DFT results

r²SCAN+rVV10 predicts that a loss peak (mostly the O-H stretch of hydrogen-bonded OH bonded to Si) in the infrared difference spectrum (after less before, reacting groups only, field normal to the surface, 20 cm-1 line width) of the step O-MoOCl3* + H → O-MoOCl2* + HCl (earlier: MoOCl4 binds at O-H and loses Cl as HCl) on α-cristobalite SiO2(101) slab bearing 4.9 single silanols (≡Si-OH) per square nanometer of surface (computational cell 1.6 nm² in area) (remark: such values missed their lab check in r2SCAN+rVV10; the product may have lower forms) has a harmonic frequency of 3671 cm⁻¹.